Computed values

We ran scalar-relativistic r2SCAN on a neutral W atom interacting with a neutral Pt atom in vacuum (lowest electronic state found, positive when Pt carries the partial positive charge) and found that its dipole moment at a separation of 0.45 Å is -1.35 D, its dipole moment at a separation of 0.5 Å is -2.25 D, its dipole moment at a separation of 0.6 Å is -2.76 D, its dipole moment at a separation of 0.7 Å is -0.09 D, its dipole moment at a separation of 0.8 Å is -2.08 D and its dipole moment at a separation of 0.9 Å is -1.66 D.